{"formula": "C1 Ge2 Si4", "sg": "Cm", "xc": "GFN1-xTB (tight binding)", "density of states within about 0.4 eV of the Fermi level [states/eV per atom]": 0.102}